{"formula": "La5Sn3Br", "sg": "P63/mcm", "xc": "r²SCAN", "rms vibrational amplitude of lanthanum along a single axis at T = 298 K [Å]": 0.103, "rms vibrational amplitude of tin along a single axis at T = 298 K [Å]": 0.101, "rms vibrational amplitude of bromine along a single axis at T = 298 K [Å]": 0.098}
{"formula": "ZnTa2O6", "sg": "P321", "xc": "r²SCAN", "rms vibrational amplitude of zinc along a single axis at T = 298 K [Å]": 0.078, "rms vibrational amplitude of tantalum along a single axis at T = 298 K [Å]": 0.056, "rms vibrational amplitude of oxygen along a single axis at T = 298 K [Å]": 0.071}
{"formula": "CuCrO2 (copper chromium oxide)", "sg": "R-3m", "xc": "r2SCAN+U", "rms vibrational amplitude of copper along a single axis at T = 298 K [Å]": 0.100, "rms vibrational amplitude of chromium along a single axis at T = 298 K [Å]": 0.059, "rms vibrational amplitude of oxygen along a single axis at T = 298 K [Å]": 0.068}
{"formula": "RbNH2SO3", "sg": "Pbca", "xc": "r²SCAN", "rms vibrational amplitude of rubidium along a single axis at T = 298 K [Å]": 0.146, "rms vibrational amplitude of nitrogen along a single axis at T = 298 K [Å]": 0.144, "rms vibrational amplitude of hydrogen along a single axis at T = 298 K [Å]": 0.196, "rms vibrational amplitude of sulfur along a single axis at T = 298 K [Å]": 0.122, "rms vibrational amplitude of oxygen along a single axis at T = 298 K [Å]": 0.166}
{"formula": "NaH2AsO4·H2O", "sg": "P21/m", "xc": "r2SCAN+rVV10", "rms vibrational amplitude of sodium along a single axis at T = 298 K [Å]": 0.141, "rms vibrational amplitude of hydrogen along a single axis at T = 298 K [Å]": 0.174, "rms vibrational amplitude of arsenic along a single axis at T = 298 K [Å]": 0.105, "rms vibrational amplitude of oxygen along a single axis at T = 298 K [Å]": 0.135}
{"formula": "MgZrNi2Sb2 (magnesium zirconium nickel antimonide)", "sg": "I-42d", "xc": "r²SCAN", "rms vibrational amplitude of magnesium along a single axis at T = 298 K [Å]": 0.090, "rms vibrational amplitude of zirconium along a single axis at T = 298 K [Å]": 0.063, "rms vibrational amplitude of nickel along a single axis at T = 298 K [Å]": 0.072, "rms vibrational amplitude of antimony along a single axis at T = 298 K [Å]": 0.066}
{"formula": "SrNiC2 (strontium nickel carbide)", "sg": "Amm2", "xc": "r²SCAN", "rms vibrational amplitude of strontium along a single axis at T = 298 K [Å]": 0.076, "rms vibrational amplitude of nickel along a single axis at T = 298 K [Å]": 0.070, "rms vibrational amplitude of carbon along a single axis at T = 298 K [Å]": 0.078}
{"formula": "Cs2AgAuCl6", "sg": "I4/mmm", "xc": "r2SCAN+rVV10", "rms vibrational amplitude of cesium along a single axis at T = 298 K [Å]": 0.165, "rms vibrational amplitude of silver along a single axis at T = 298 K [Å]": 0.126, "rms vibrational amplitude of gold along a single axis at T = 298 K [Å]": 0.115, "rms vibrational amplitude of chlorine along a single axis at T = 298 K [Å]": 0.161}
{"formula": "Ba5Au2O8 (barium gold oxide)", "sg": "I4/mmm", "xc": "r²SCAN", "rms vibrational amplitude of barium along a single axis at T = 298 K [Å]": 0.102, "rms vibrational amplitude of gold along a single axis at T = 298 K [Å]": 0.075, "rms vibrational amplitude of oxygen along a single axis at T = 298 K [Å]": 0.096}
{"formula": "AuInS2 (gold indium sulfide)", "sg": "R-3m", "xc": "r²SCAN", "rms vibrational amplitude of gold along a single axis at T = 298 K [Å]": 0.140, "rms vibrational amplitude of indium along a single axis at T = 298 K [Å]": 0.117, "rms vibrational amplitude of sulfur along a single axis at T = 298 K [Å]": 0.108}
{"formula": "Sr5Sn2As6 (strontium tin arsenide)", "sg": "Pbam", "xc": "r2SCAN+rVV10", "rms vibrational amplitude of strontium along a single axis at T = 298 K [Å]": 0.104, "rms vibrational amplitude of tin along a single axis at T = 298 K [Å]": 0.094, "rms vibrational amplitude of arsenic along a single axis at T = 298 K [Å]": 0.099}
{"formula": "ZnMnGa4S8 (zinc manganese gallium sulfide)", "sg": "C2", "xc": "r²SCAN", "rms vibrational amplitude of zinc along a single axis at T = 298 K [Å]": 0.108, "rms vibrational amplitude of manganese along a single axis at T = 298 K [Å]": 0.111, "rms vibrational amplitude of gallium along a single axis at T = 298 K [Å]": 0.098, "rms vibrational amplitude of sulfur along a single axis at T = 298 K [Å]": 0.100}